regular Si-Si bond near the SiO2/relaxed Si0.75Ge0.25(001) interface, 0.5 Å into the Si0.75Ge0.25 from interface 1, at a site bonded to 1 Ge + 1 O + 2 Si by DFT (r2SCAN) (remark: one site in one model; shallow levels aren't counted) => thermodynamically stable charge state for all Fermi levels in the Si0.75Ge0.25 gap 0.00 e